Calculations on cubic zirconium titanium niobium nitride (Zr3TiNb2N) (Fd-3m) with r2SCAN yield a bulk modulus of 139 GPa.
With HSE06, we obtain for rhombohedral cobalt rhodium oxide (Co3RhO6) (R3) a theoretical band gap E_g of 2.8 eV.
Calculations on triclinic Al5(SH)S7 (P1) with r2SCAN yield an enthalpy of formation of -1.1 eV atom⁻¹.
With r2SCAN+rVV10, we obtain for trigonal BeGaAsTe (P3m1) an atomic volume of 22 Å³ per atom.
Calculations on hexagonal tungsten ruthenium boride (WRuB4) (P-6m2) with r2SCAN, from the Fermi surface yield a mean plasma energy ħω_p of 5.10 eV.
Calculations on orthorhombic rubidium barium phosphide (RbBaP) (Pbcn) with r2SCAN+rVV10 yield an enthalpy of formation of -0.9 eV atom⁻¹.
Calculations on monoclinic sodium cadmium phosphide (Na4CdP2) (Cc) with r2SCAN+rVV10 yield an atomic volume of 21 Å³ per atom.
Calculations on Hg2SiTe4 (I-4) with r2SCAN+rVV10 yield a density of 6.96 g cm⁻³, a decomposition energy ΔE_d (compound minus competing phases) of -20 meV atom⁻¹ and a cohesive energy E_c of 2.48 eV atom⁻¹.
With full matrix elements in PBEsol, on HSE06's bands, we obtain for HgBeTe2 (I-42d) (carriers: holes) a hole mobility μ_h (full matrix elements) of 160 cm2/V·s.
Calculations on chalcopyrite AgAlSe2(1 1 0) with r2SCAN yield a valence band maximum below the vacuum level of 6.1 eV.
With r2SCAN+U, we obtain for monoclinic VB2O4 (C2/c) a magnetic moment of 0.0 μB per atom.
Calculations on the (001) surface of LuS2 (Pnma) with r2SCAN+rVV10 (remark: perhaps lowered by a distortion) yield a surface energy σ of 0.7 J m⁻².